{"formula": "Ni3Ge", "sg": "P6_3/mmc, hexagonal", "case": "uniaxial strain ∥ [1-100]: +2.4%, transverse dimensions constant", "xc": "r2SCAN meta-GGA", "average distance from each atom to its closest neighbor [Å]": 2.495, "shortest Ni–neighbor distance in the first coordination shell [Å]": 2.493, "maximum first-shell bond length around nickel [Å]": 2.565}
{"formula": "MnCo2Sn3", "sg": "Cmmm, orthorhombic", "case": "(100) in-plane biaxial strain of +2%, no out-of-plane cell relaxation", "xc": "r2SCAN meta-GGA", "average distance from each atom to its closest neighbor [Å]": 2.662, "shortest Sn–neighbor distance in the first coordination shell [Å]": 2.644, "maximum first-shell bond length around tin [Å]": 3.203}
{"formula": "L12 Ni3Co", "sg": "Pm-3m", "case": "+2.4% biaxial strain in the (001) plane, other dimensions held", "xc": "r2SCAN meta-GGA", "remark": "doubtful: the cells may be in different spin or electronic states, so their differences needn't come from the stated change", "average distance from each atom to its closest neighbor [Å]": 2.496, "shortest Co–neighbor distance in the first coordination shell [Å]": 2.496}
{"formula": "TiMoTe4", "sg": "Pmmn, orthorhombic", "case": "keeping the ZrMoTe4 lattice", "xc": "r2SCAN+rVV10", "average distance from each atom to its closest neighbor [Å]": 2.760, "⟨d⟩ from the Ti site to its 6 NNs [Å]": 2.786}
{"formula": "potassium selenate", "sg": "I4/mmm, tetragonal", "case": "keeping the K2TeO4 lattice", "xc": "HSE06 hybrid DFT", "average distance from each atom to its closest neighbor [Å]": 2.071, "⟨d⟩ from the Se site to its 6 NNs [Å]": 1.878}
{"formula": "Sr2LaAl9", "sg": "R-3m", "case": "on the lattice of Ca2LaAl9", "xc": "r2SCAN meta-GGA", "average distance from each atom to its closest neighbor [Å]": 2.833, "⟨d⟩ from the Sr site to its 16 NNs [Å]": 3.379}
{"formula": "CaLaCd2", "sg": "Fm-3m, cubic", "case": "keeping the CaLaRh2 lattice", "xc": "r2SCAN meta-GGA", "average distance from each atom to its closest neighbor [Å]": 3.020, "⟨d⟩ from the Cd site to its 8 NNs [Å]": 3.020}
{"formula": "rhombohedral barium bismuthate", "case": "uniaxial strain ∥ [0001]: +1.6%, transverse dimensions constant", "xc": "r2SCAN meta-GGA", "average distance from each atom to its closest neighbor [Å]": 2.273, "shortest O–neighbor distance in the first coordination shell [Å]": 2.135, "maximum first-shell bond length around oxygen [Å]": 2.307}
{"formula": "ordered Hg0.5Cd0.5Se", "sg": "Cm, monoclinic", "case": "keeping the HgCdS2 lattice", "xc": "r2SCAN meta-GGA", "average distance from each atom to its closest neighbor [Å]": 2.549, "⟨d⟩ from the Se site to its 4 NNs [Å]": 2.603}
{"formula": "SrCuAsF", "sg": "P4/nmm, tetragonal", "case": "strained +2.25% in shear between [100] and [001]", "xc": "r2SCAN meta-GGA", "average distance from each atom to its closest neighbor [Å]": 2.446, "shortest As–neighbor distance in the first coordination shell [Å]": 2.424, "maximum first-shell bond length around arsenic [Å]": 2.433}
{"formula": "YAu2Al", "sg": "Fm-3m, cubic", "case": "keeping the YAu2In lattice", "xc": "r2SCAN meta-GGA", "average distance from each atom to its closest neighbor [Å]": 3.010, "⟨d⟩ from the Al site to its 8 NNs [Å]": 3.010}
{"formula": "Zr3W2", "sg": "I4/mmm, tetragonal", "case": "keeping the Ta3W2 lattice", "xc": "r2SCAN meta-GGA", "average distance from each atom to its closest neighbor [Å]": 2.756, "mean first-shell distance at the Zr site [Å]": 2.966}
{"formula": "SrAuPtSi2", "sg": "I-4m2", "case": "on the lattice of SrAuCuSi2", "xc": "r2SCAN meta-GGA", "average distance from each atom to its closest neighbor [Å]": 2.636, "⟨d⟩ from the Pt site to its 4 NNs [Å]": 2.508}
{"formula": "BaZnOSe", "sg": "P3m1, trigonal", "case": "keeping the BaZnOTe lattice", "xc": "r2SCAN meta-GGA", "average distance from each atom to its closest neighbor [Å]": 2.270, "⟨d⟩ from the Se site to its 3 NNs [Å]": 2.654}
{"formula": "NbMoN", "sg": "P4/nmm, tetragonal", "case": "(001) in-plane biaxial strain of +2%, no out-of-plane cell relaxation", "xc": "r2SCAN meta-GGA", "average distance from each atom to its closest neighbor [Å]": 2.182, "shortest N–neighbor distance in the first coordination shell [Å]": 2.150, "maximum first-shell bond length around nitrogen [Å]": 2.283}
{"formula": "In3Ga2P4Sb", "sg": "Cm", "case": "+2.25% shear strain between [100] and [010]", "xc": "HSE06 hybrid DFT", "average distance from each atom to its closest neighbor [Å]": 2.450, "shortest Sb–neighbor distance in the first coordination shell [Å]": 2.610, "maximum first-shell bond length around antimony [Å]": 2.800}
{"formula": "niobium arsenide", "sg": "I4_1md, tetragonal", "case": "strained +1.8% in shear between [100] and [001]", "xc": "r2SCAN meta-GGA", "average distance from each atom to its closest neighbor [Å]": 2.618, "shortest As–neighbor distance in the first coordination shell [Å]": 2.611, "maximum first-shell bond length around arsenic [Å]": 2.639}
{"formula": "ScAl3O6", "sg": "P-6m2", "case": "on the lattice of ScGa3O6", "xc": "HSE06 hybrid DFT", "average distance from each atom to its closest neighbor [Å]": 1.968, "mean first-shell distance at the Al site [Å]": 2.029}
{"formula": "barium calcium tungstate", "sg": "C2/m, monoclinic", "case": "uniaxial strain ∥ [001]: +2%, transverse dimensions constant", "xc": "r2SCAN meta-GGA", "average distance from each atom to its closest neighbor [Å]": 2.141, "shortest Ba–neighbor distance in the first coordination shell [Å]": 2.797, "maximum first-shell bond length around barium [Å]": 3.297}
{"formula": "MgCd4S2Se3", "sg": "R3m, rhombohedral", "case": "keeping the MgZn4S2Se3 lattice", "xc": "r2SCAN meta-GGA", "average distance from each atom to its closest neighbor [Å]": 2.416, "⟨d⟩ from the Cd site to its 4 NNs [Å]": 2.455}
{"formula": "Ti2HfC", "sg": "P63/mmc", "case": "on the lattice of Ti2AlC", "xc": "r2SCAN meta-GGA", "average distance from each atom to its closest neighbor [Å]": 2.296, "⟨d⟩ from the Hf site to its 12 NNs [Å]": 2.975}
{"formula": "HfScCu", "sg": "I4mm", "case": "on the lattice of HfTiCu", "xc": "r2SCAN meta-GGA", "average distance from each atom to its closest neighbor [Å]": 2.717, "⟨d⟩ from the Sc site to its 13 NNs [Å]": 2.962}
{"formula": "Cu2CdSiSTe2Se", "sg": "Cm, monoclinic", "case": "strained +1.2% in shear between [100] and [010]", "xc": "HSE06 hybrid DFT", "average distance from each atom to its closest neighbor [Å]": 2.373, "shortest Cd–neighbor distance in the first coordination shell [Å]": 2.659, "maximum first-shell bond length around cadmium [Å]": 2.788}
{"formula": "VPd2Al", "sg": "Fm-3m", "case": "on the lattice of VNi2Al", "xc": "r2SCAN meta-GGA", "average distance from each atom to its closest neighbor [Å]": 2.489, "⟨d⟩ from the Pd site to its 8 NNs [Å]": 2.489}
{"formula": "In3GaAs2Bi2", "sg": "Pmm2, orthorhombic", "case": "keeping the In3GaAs2Sb2 lattice", "xc": "r2SCAN meta-GGA", "average distance from each atom to its closest neighbor [Å]": 2.622, "⟨d⟩ from the Bi site to its 4 NNs [Å]": 2.788}
{"formula": "Ba3BSbO3", "sg": "P63/mmc", "case": "on the lattice of Sr3BSbO3", "xc": "r2SCAN meta-GGA", "average distance from each atom to its closest neighbor [Å]": 2.106, "mean first-shell distance at the Ba site [Å]": 2.661}
{"formula": "Sr2YAgS4", "sg": "P2/m", "case": "on the lattice of Sr2YAgSe4", "xc": "r2SCAN meta-GGA", "average distance from each atom to its closest neighbor [Å]": 2.924, "⟨d⟩ from the S site to its 6 NNs [Å]": 3.016}
{"formula": "CsZn4BiAs2", "sg": "P4/mmm", "case": "+2% uniaxial strain along [001], other dimensions held", "xc": "r2SCAN meta-GGA", "average distance from each atom to its closest neighbor [Å]": 2.733, "shortest As–neighbor distance in the first coordination shell [Å]": 2.521, "maximum first-shell bond length around arsenic [Å]": 2.521}
{"formula": "BaSrCo2Ga2Sn4", "sg": "Amm2", "case": "on the lattice of BaSrPt2Ga2Sn4", "xc": "r2SCAN meta-GGA", "average distance from each atom to its closest neighbor [Å]": 2.648, "⟨d⟩ from the Co site to its 5 NNs [Å]": 2.535}
{"formula": "SrTiSb", "sg": "I4/mmm, tetragonal", "case": "keeping the SrScSb lattice", "xc": "r2SCAN meta-GGA", "average distance from each atom to its closest neighbor [Å]": 3.150, "⟨d⟩ from the Ti site to its 8 NNs [Å]": 3.160}
{"formula": "NbZn2Mg", "sg": "P4/mmm, tetragonal", "case": "keeping the NbZn2Al lattice", "xc": "r2SCAN meta-GGA", "average distance from each atom to its closest neighbor [Å]": 2.750, "⟨d⟩ from the Mg site to its 12 NNs [Å]": 2.770}
{"formula": "Cs3RbAu2P2", "sg": "Pm, monoclinic", "case": "(001) in-plane biaxial strain of +3%, no out-of-plane cell relaxation", "xc": "r2SCAN meta-GGA", "average distance from each atom to its closest neighbor [Å]": 3.036, "shortest P–neighbor distance in the first coordination shell [Å]": 2.404, "maximum first-shell bond length around phosphorus [Å]": 2.405}